{"compound": "TlAlMo₂O₈ (thallium aluminum molybdate)", "space_group": "P-3m1", "method": "HSE06", "energy of formation [eV per atom]": -2.10}